DFT results

An O atom (bonded to 2 In, 1 Ga and 1 Zn at 2.09 to 2.18 Å) in amorphous InGaZnO$_4$ (pristine structure from quench run 2) was studied in r2SCAN with semicore states (remark: such values missed their lab check; a learned potential made the glass), where its NQCC C_Q for ¹⁷O equals -2.30 MHz. An O atom (bonded to 1 In and 2 Ga; 3.12 Å from the defect) at an O vacancy (charge 0; the missing O was bonded to 1 In and 2 Ga; nearest metals In at 1.5 Å, Ga at 1.8 Å, Ga at 2.5 Å, Ga at 3.4 Å and Ga at 3.7 Å) in amorphous In-Ga-O with In:Ga = 1:5 was studied in DFT-r2SCAN (remark: such values missed their lab check; a learned potential made the glass), where its NQCC C_Q for ¹⁷O equals 3.82 MHz and its η$_Q$ equals 0.14. Within DFT-r2SCAN, an O atom (bonded to 2 In and 1 Zn; to 2 In and 2 Zn without the defect; 2.68 Å from the defect) at an O vacancy (charge 0; the missing O was bonded to 1 In and 3 Zn; nearest metals In at 1.7 Å, Zn at 1.7 Å, Zn at 1.7 Å, Zn at 2.6 Å and Zn at 3.3 Å) in amorphous In-Zn oxide (In:Zn = 1:1) (remark: such values missed their lab check; a learned potential made the glass) is found to have a NQCC C_Q for ¹⁷O of 3.90 MHz and a η$_Q$ of 0.04. Within LAK on r2SCAN geometries, an O atom (bonded to 4 Ga; 3.86 Å from the defect) at interstitial H (charge +1; as a hydroxyl; nearest metals Ga at 2.3 Å, Ga at 2.6 Å, Ga at 2.7 Å, Ga at 2.8 Å and Ga at 2.9 Å) in amorphous Ga$_2$O$_3$ (remark: such values missed their lab check; a learned potential made the glass; includes a lasting rearrangement of the glass) is found to have a NQCC C_Q for ¹⁷O of 2.75 MHz.